Calculated properties

## rhombohedral intermetallic Li$_3$Al$_2$ in R-3m, No. 166
anisotropic Eliashberg theory in PBEsol results
anisotropic Eliashberg T$_c$: 0.0 K

## LaAs2 in Cc
r2SCAN+rVV10 results
E$_{compound}$ − E$_{competing}$ phases: 7 meV atom⁻¹